{"formula": "ZrTa3C", "sg": "Pnma, orthorhombic", "xc": "r2SCAN", "B0 [GPa]": 188}
{"formula": "Mg4Te3S", "sg": "Pmn21", "xc": "r2SCAN+rVV10", "volumetric mass density [g/cm3]": 3.51, "formation energy with respect to competing phases [meV per atom]": 28, "atomisation energy per atom [eV per atom]": 3.40}
{"formula": "Er2FeIr3", "sg": "P63/mmc, hexagonal", "case": "(10-12) slab", "xc": "r2SCAN", "work function φ [eV]": 3.45}
{"formula": "CuHg2AlTe4", "sg": "I-4", "case": "(101) surface", "xc": "r2SCAN+rVV10", "E_surf [J m⁻²]": 0.45}